| Formula | Symmetry | Case | Method | Result |
|---|---|---|---|---|
| CaCd(SeO3)2 | R-3 | - | r2SCAN | magnetic moment per atom 0.0 μB per atom |
| Eu2MgH2O2 | I4/mmm | - | r2SCAN+rVV10 | ρ 6.26 g/cm3; signed distance to the hull of all other phases (positive above) 82 meV per atom; atomisation energy per atom 4.40 eV per atom |
| Na7Sb6S13 | R-3 | - | r2SCAN | calculated band gap 0.0 eV |
| Li4Sm3Sn4 | Immm | - | r2SCAN | ρ 6.20 g/cm3; signed distance to the hull of all other phases (positive above) -18 meV per atom; total DOS at the Fermi energy 0.22 per eV per atom |
| Co2TiSi | Fm-3m | transition: Curie | PBE force theorem, mean field | Curie point from molecular-field theory with force-theorem exchange constants 570 K |
| Na2(OH)I | C2/m | - | PBE | atomic volume 27 Å³ per atom |
| Cs3P7 | Cm | - | r2SCAN+rVV10 | formation enthalpy -0.5 eV per atom |
| LaThPN4 | P-3m1 | - | r2SCAN | magnetic moment per atom 0.0 μB per atom |